We ran r2SCAN+U on monoclinic Mn3O4 (space group C2/m, no. 12) and found that its electron effective mass is 1.90 m_e.
We ran r2SCAN+rVV10 on triclinic C16H48Si8 (space group P-1, no. 2) and found that its electron effective mass is 12.00 m_e.
We ran r2SCAN+U+rVV10 on rhombohedral Na6TiI8 (space group R-3m, no. 166) and found that its electron effective mass is 11.00 m_e.
We ran r²SCAN on TlInGa2F8 (space group P-3m1) and found that its electron effective mass is 0.80 m_e.